| compound | symmetry | case | functional | remark | result |
|---|---|---|---|---|---|
| O vacancy plus added H and F near the interface between amorphous Al2O3 and the amorphous In3GaZn2O8 beneath it | - | 0.4 Å into the amorphous Al2O3 from interface 1 | r²SCAN | one site in one model; this method missed its lab check | O-H bond length, charge state +2 0.974 Å; ν̃_harm(O-H), charge state +2 3602 cm⁻¹; anharmonic ν̃(O–H) stretch, charge state +2 3417 cm⁻¹; harmonic O-D bond-stretching wavenumber, charge state q = +2 2622 cm⁻¹; anharmonic O-deuterium stretching vibrational frequency in the +2 charge state 2524 cm⁻¹ |
| a free-standing (001) film of 6 cation layers cut from polar orthorhombic (Pca21) ZrO2 | - | polar axis c, 1×2 cell, with 2 × (OH⁻ added on the positive face and H⁺ added on the negative face), doped with 2 N for O and 1 O vacancy per 53 Å² cell, dopants in the outermost cation layer at the polarization's negative face | one-shot HSE06 on r2SCAN+rVV10 orbitals and geometries | not checked against measurements | dissolution energy of N from NH3 with formation of H2O 1.774 eV per N |
| zincblende cadmium sulphide | F-43m, cubic | Cr(i) center, with the pure elements as reservoirs | HSE06 | a lower state may be missing; a hybrid suits this metal reservoir poorly; not checked against measurements | formation energy with the Fermi level at midgap 0.22 eV; equilibrium charge state for a mid-gap Fermi level 2 e; defect formation energy of the +3 charge state for EF at the valence band edge -1.90 eV; defect formation energy of the +2 charge state for EF at the valence band edge -1.89 eV; defect formation energy of the +1 charge state for EF at the valence band edge -0.77 eV |
| C16 copper dialuminide | - | Mn(Cu) center | r²SCAN | not checked against measurements | relaxation volume 2.8 Å3; local magnetic moment on the solute atom 2.8 μB; change in total magnetic moment due to the defect 3.1 μB; biaxial strain coefficient of the formation energy, (001) plane, tensile strain positive -40 meV/%; strain coefficient of the formation energy for uniaxial stress along [100], tension positive -13 meV/% |
| an isolated pair of neutral Zr and Re atoms | - | lowest electronic state found, head-on collision, by centre-of-mass energy | scalar-relativistic MP2 | not checked against measurements; lacks spin-orbit coupling, which matters here; far from CCSD(T), as second order isn't enough | r_min at 1 eV 1.625 Å; r_min at 3 eV 1.592 Å; r_min at 10 eV 1.504 Å; r_min at 30 eV 1.363 Å |
| Ar–Sb pair (neutral atoms, isolated) | - | lowest electronic state found, head-on collision, by centre-of-mass energy | scalar-relativistic LDA | not checked against measurements | r_min at 1 eV 2.503 Å; r_min at 3 eV 2.058 Å; r_min at 10 eV 1.723 Å; r_min at 30 eV 1.439 Å; r_min at 100 eV 1.121 Å; r_min at 300 eV 0.840 Å |
| H-covered Pt(111) at a coverage of 15.0 H atoms/nm², starting from the clean surface | - | reaction 1/2 H2(g) → H(surface), 0.80 nm² cell | rev-vdW-DF2//r2SCAN+rVV10 | r2SCAN+rVV10 missed its lab check; a rebuilt layer, which a real surface needn't reach; r2SCAN+rVV10's magnetism here may be an artefact | ΔEr averaged over coverage from 0 to this value -0.39 eV; average ΔE of reaction over the coverage range from 11.2 per nm² to the present coverage -0.34 eV |
| In-Ga-Zn oxide (amorphous, 1:2:1 metal atomic ratio) | - | Ga atom (with a share of the trapped electrons; neighbours O at 1.90, 1.90 and 1.95 Å; nearest metal In at 2.60 Å; 2.38 Å from the defect) at interstitial H (charge -1; as a hydroxyl; nearest metals Ga at 2.4 Å, In at 2.5 Å, Ga at 2.8 Å, Ga at 2.9 Å and In at 3.0 Å) | r²SCAN | a learned potential made the glass; it may ionize in a larger cell; metals trap two of the electrons, and in HSE06 such forms are almost never as stable as charge +1; includes a lasting rearrangement of the glass | change in atomic-sphere s occupancy Δns (same atom, with the defect minus without) 0.14 |
| OH-covered Cu2O(100) (5.6 bridging OH per nm²), a model for native Cu oxide | - | reaction Ru(C6H6)(chd) → C12H13Ru* + H* (by C-H scission, and then H2O leaves to the gas, taking the surface's OH with it; Ru(C6H6)(chd) = (benzene)(1,3-cyclohexadiene)ruthenium), 1.43 nm² cell, gas at 10 Pa | transition-state theory on HSE06-D3(BJ)//r2SCAN+rVV10 | r2SCAN+rVV10 missed its lab check on sticking probabilities; a lower path may exist | Arrhenius Ea of the reaction from the adsorbed state at 250 °C 1.56 eV; log10 of the rate constant from the adsorbed state in s⁻¹ at 250 °C -1.8; log10 of the reverse rate constant in s⁻¹ at 250 °C -0.9; log10 of the reactive sticking probability at 250 °C -10.0 |
| gaseous WOS2⁺ | - | doublet, rearranged, cation of: oxodisulfidotungsten | ωB97X-D3(BJ) | - | ZPVE 0.180 eV |
| free-standing wurtzite (P6_3mc) AlN(10-10) slab with 4 cation layers | - | bare | r2SCAN+rVV10 | not checked against measurements; the k-mesh can miss a band edge | electron affinity from the bulk CBM, averaged over both surfaces 1.38 eV |
| bimolecular gas-phase exchange SiBr4 + SiH2Cl2 → SiBr3Cl + SiH2BrCl | - | - | transition-state theory with Eckart tunneling on ωB97M-V//ωB97X-D3(BJ) | not checked against measurements | common logarithm of the high-pressure limiting rate coefficient in cm³ molecule⁻¹ s⁻¹ at 100 °C -40.1; common logarithm of the high-pressure limiting rate coefficient in cm³ molecule⁻¹ s⁻¹ at 200 °C -34.6; common logarithm of the high-pressure limiting rate coefficient in cm³ molecule⁻¹ s⁻¹ at 300 °C -31.0; common logarithm of the high-pressure limiting rate coefficient in cm³ molecule⁻¹ s⁻¹ at 400 °C -28.5 |
| substitutional Pt on the Ni site 4.4 Å below the Ni-terminated δ-Ni2Si(100) surface | - | axes b < a < c | rev-vdW-DF2 | this method missed its lab check on pure metals; the clean slab may be magnetic | ΔE for host + Pt(s) → host with Pt replacing one Ni + Ni(s, ferromagnetic) 0.01 eV |
| amorphous SiO2 surface bearing 4.1 OH groups per nm² | - | reaction [C4H9O3P]H* + Mo(NtBu)2(NMe2)2 → [C4H9O3P]Mo(NtBu)2(NMe2)* + HNMe2 (Mo(NtBu)2(NMe2)2 = bis(tert-butylimido)bis(dimethylamido)molybdenum) at a full inhibitor layer of butylphosphonic acid (bound by BuPO3H2 + OH* → PC4H10O3* + H2O; 3.4 per nm²), 1.45 nm² cell | optB88-vdW//r2SCAN+rVV10 | not checked against measurements; from a constrained structure, not a true saddle; one patch of a glass that a learned potential made; the slab has a lower form | ΔE‡ relative to the separated reactants -1.35 eV |
| one fluorine atom introduced into the amorphous W2N structure | - | in one cell, at the highest saddle of the easiest endless path, with nearby atoms W 2.06, W 2.08, W 2.26, W 2.51 Å away, without zero-point energy | PBEsol on rescaled r2SCAN geometries | not checked against measurements; a cell of the glass isn't fully settled; a most stable site has a host atom moved to another place, and a lower one may have been missed; for H in metallic glasses such barriers are mostly above the measured ones; a learned potential made the glass | activation energy for diffusion 2.58 eV |
| gas-phase reaction Ga(NMe2)3 + H2O → Ga(NMe2)2(OH) + HNMe2 | - | - | r2SCAN-D4//PBE0-D3(BJ) | not checked against measurements | reaction enthalpy ΔHr at T = 298 K -24.9 kJ mol⁻¹ |
| interstitial H near the interface of amorphous Al2O3 on amorphous InGaZnO4 | - | 4.5 Å into the amorphous InGaZnO4 from interface 1, bonded to 1 O at charge +1, bonded to 1 Ga at charge -1 | HSE06 | one site in one model; the H stays a proton, with its electrons on the stack's own atoms; its depth differs with its charge; this method missed its lab check | spacing of the (q/q−1) and (q+1/q) charge transition levels, U_eff = ε(q/q−1) − ε(q+1/q), at q = 0 -2.02 eV |
| gas-phase reaction Mo2O2Cl8 → 2 MoOCl4 | - | - | ωB97M(2)//PBE0-D3(BJ) | not checked against measurements | Δ_dissH(298 K) 48.7 kJ mol⁻¹ |
| clean Mo(110) surface | - | reaction Mo(CO)6 → Mo(CO)6* (between the inhibitors) at a full inhibitor layer of C6H6 (bound by C6H6 → C6H5* + ½ H2; 2.6 per nm²), 1.54 nm² cell | rev-vdW-DF2//r2SCAN+rVV10 | not checked against measurements; the inhibitors move aside, over an unknown barrier | final-state energy with products adsorbed, relative to reactants at infinite separation -2.27 eV |
| initially bare NiSi(010) surface (Pnma, shortest axis b) at an adsorbed I coverage of 10.6 nm⁻² | - | removal of one surface atom as NiI(g), 1.13 nm² cell | r2SCAN+rVV10 | not checked against measurements; a rebuilt layer, which a real surface needn't reach; an upper bound; the starting surface has a lower form | lowest removal energy found among the sites, with any ligands supplied by the surface 4.18 eV |
| GaMe3 adsorbed on Ge(100)-(2×1), with one Cl on each dimer atom | - | coverage 0.78 per nm², intact | HSE06-D3//r2SCAN+rVV10 | not checked against measurements; at best metastable, as a reacted form is lower in r2SCAN+rVV10 | adsorption energy E_ads (negative = exothermic) -0.41 eV |
| clean Ru(0001) surface | - | HfCl4 adsorbed on a full inhibitor layer of HCOOH (bound by HCOOH → CHO2* + ½ H2; 7.6 per nm²), less one molecule per cell,, 1.57 nm² cell | optB88-vdW//r2SCAN+rVV10 | not checked against measurements; the inhibitors move aside, over an unknown barrier | non-dissociative adsorption energy (negative if bound) -1.80 eV |
| wurtzite Al0.630Sc0.370N, 180° domain wall, (10-10) wall plane | - | the zigzag inversion boundary IDB*, one random arrangement of 216 sites | r2SCAN on r2SCAN+rVV10 geometries | not checked against measurements | DW energy 155 mJ/m²; mean ΔEDW,mig (flat wall, single step) 315 mJ/m² |
| unsupported 2-cation-layer (001) slab cleaved from ferroelectric o-HfO2 (Pca21) | - | polar axis c, with 2 H2O taken up on each face and 1 × (H⁺ taken off on the positive face and H⁺ added on the negative face) per 26 Å² cell | r2SCAN+rVV10 | not checked against measurements | effective coordination number (ECoN) of cation layer 1 from the positive polar face 6.8; effective coordination number (ECoN) of cation layer 2 from the positive polar face 6.8 |
| ZrO2:(Sr,Mo) in the polar Pca2₁ phase, on 6.25% and 6.25% of cation sites respectively | - | stress-free, one quasi-random Zr28Sr2Mo2O64 cell | LDA | not checked against measurements | mean optical dielectric constant 5.70 |
| pristine TiN(100) | - | reaction [C2H3O2]* + Mo(NtBu)2(NMe2)2 → NMe2* + [C2H3O2]Mo(NtBu)2(NMe2)* (Mo(NtBu)2(NMe2)2 = bis(tert-butylimido)bis(dimethylamido)molybdenum) at a full inhibitor layer of acetic acid (bound by AcOH → C2H3O2* + ½ H2; 5.6 per nm²), less one molecule per cell,, 1.78 nm² cell | r2SCAN+rVV10 | not checked against measurements; other bonds change too | ΔE‡ relative to the separated reactants 1.03 eV; ΔE‡ (from the adsorbed state) 2.17 eV; final-state energy with products adsorbed, relative to reactants at infinite separation -0.09 eV |
| Na adatom on a freestanding InSe monolayer | - | - | HSE06 | such sites, shapes and spins missed their lab check | overall spin moment when the charge is +1 0.0 μB; d(Na–Se) to the nearest neighbour at q = +1 2.96 Å; h_Na above the outer atomic plane (q = +1) 1.84 Å; atomic charge of Na by Bader partitioning, total charge +1 0.90 e; overall spin moment when the charge is -1 0.0 μB; d(Na–Se) to the nearest neighbour at q = -1 2.79 Å |
| non-crystalline HfO2 confined between the (001) faces of two TiN electrodes | - | O atom (bonded to 1 Al at 1.86 Å and 2 Hf at 2.02 to 2.14 Å; bonded to the added Al; 2.1 Å into the amorphous HfO2 from the electrode's outer plane) at Al on Ti's site (0.3 Å outside the electrode's outer plane) in a stack | LAK ΔSCF on r2SCAN geometries | atoms' shifts narrowly missed their lab check; one small model of the interface; the stack has a lower, rebuilt form; the shift's zero is unsure by a few tenths of an eV | shift in the oxygen 1s core-electron binding energy from its mean between 3 and 5.5 Å from the metal in defect-free amorphous HfO2 -0.26 eV |
| gadolinium-doped Hf0.5Zr0.5O2 in the polar Pca2_1 phase, Gd on 6.25% of cation sites with compensating V_O on 1.56% of O sites | - | (001) film at -3% biaxial strain, one quasi-random Hf15Zr15Gd2O63 cell, lowest unconstrained path found for polarization reversal in 32 formula units | r²SCAN | not checked against measurements; the path passes a structure below both polar states | ferroelectric switching barrier 23.9 meV per formula unit |
| EtOH adsorbed on bare GaN(10-10) | - | coverage 1.01 per nm², intact | r2SCAN+rVV10 | at best metastable, as a reacted form is lower in r2SCAN+rVV10 | minimum O-Ga distance between adsorbate O and surface Ga 1.98 Å; minimum H-bond length, adsorbate O-H···N (H···acceptor distance) 1.45 Å; largest O-H bond length change upon adsorption 0.154 Å; largest C-O bond length change upon adsorption 0.017 Å |
| LiNbO3-type lithium tantalate | - | H(O) center | r²SCAN | - | no. of unpaired electrons for defect charge +1 0.0; no. of unpaired electrons for defect charge 0 1 |
| bare (111) slab of bixbyite-phase In2O3 | - | O atom (in ClMoO2; bonded to Mo, and to In of the surface; one of 2 alike) of reacted MoO2Cl2 (split into ClMoO2 (on In and O) and Cl (on In)), coverage 0.56 per nm² | PBEsol ΔSCF on r2SCAN+rVV10 geometries | not checked against measurements; other products may be lower | chemical shift ΔEb of the oxygen 1s binding energy relative to oxygen bonded to molybdenum in MoO2Cl2 vapour -1.96 eV |